Simulation summary

Q: What does DFT-PBEsol give for a Cu-for-Cr substitution (Cu_Cr) in TiCr2 (Fd-3m) (sublattice concentration 1/16)?
A: The density of states within about 0.4 eV of the Fermi level is 0.835 states/eV per atom.

Q: What does MS1 give for ZrAu5Ag2 (I4/mmm)?
A: The density of states within about 0.4 eV of the Fermi level is 0.359 states/eV per atom.

Task: estimate the DFT-PBEsol result for a Co-for-Ni substitution (Co_Ni) (site 3 of 3) in Fe4RhNi3 (Pmma) (sublattice concentration 1/12).
Answer: density of states within about 0.4 eV of the Fermi level 1.189 states/eV per atom, spin polarisation near the Fermi level -9.42 %, net spin moment of the cell 50.64 μB and largest spin moment on one atom 2.604 μB

Q: What does DFT-PBEsol give for TaPd2Cu (P4/mmm)?
A: The density of states within about 0.4 eV of the Fermi level is 0.610 states/eV per atom.

Q: What does r2SCAN+rVV10+SOC give for a neutral Cu vacancy (V_Cu) (site 3 of 3) in RuCu3Al6 (P3m1) (supercell size: 40 atoms)?
A: The density of states within about 0.4 eV of the Fermi level is 0.226 states/eV per atom.

Task: estimate the HISS result for a Br-for-F substitution (Br_F) in a sheet of TiF (titanium(I) fluoride) (sublattice concentration 1/18).
Answer: density of states within about 0.4 eV of the Fermi level 0.236 states/eV per atom

Q: What does DFT-HSE06 give for Sn substituting for Si (9-fold site) in LaPd6Si4 (P-6m2) (1 in 12)?
A: The density of states within about 0.4 eV of the Fermi level is 0.363 states/eV per atom.

Q: What does HISS give for neutral B at an interstitial site (B_i) in CuAu2Te4 (C2/m) (supercell size: 28 atoms)?
A: The density of states within about 0.4 eV of the Fermi level is 0.372 states/eV per atom.

Task: estimate the BLYP result for an Al-for-Ge substitution (Al_Ge) in Sr2NiGe (R3m) (sublattice concentration 1/7).
Answer: density of states within about 0.4 eV of the Fermi level 0.794 states/eV per atom

Q: What does GAM give for U2Co2Al (P4/mbm)?
A: The density of states within about 0.4 eV of the Fermi level is 2.522 states/eV per atom.

Q: What does r2SCAN+SOC give for ordered Hf0.125Zr0.875N (P-6m2)?
A: The density of states within about 0.4 eV of the Fermi level is 0.258 states/eV per atom.

Q: What does DFT-r2SCAN give for a neutral Fe vacancy in FeAlSi (I4mm) (27-atom cell)?
A: The density of states within about 0.4 eV of the Fermi level is 0.197 states/eV per atom, the spin polarisation near the Fermi level is 66.36 %, the net spin moment of the cell is 7.001 μB and the largest spin moment on one atom is 1.301 μB.